rVV10 run on hexagonal GeSe2 (P6_3mc), (0001)-plane biaxial strain: -4.5%, cell clamped out of plane (remark: doubtful: it relaxed to a cell whose proportions differ from the given one's by over 8%) finished: density of states within about 0.2 eV of the Fermi level = 0.336 states/eV per atom, energy relative to the unstrained cell = 44.63 meV/atom, mean in-plane stress, positive in tension = -7.554 GPa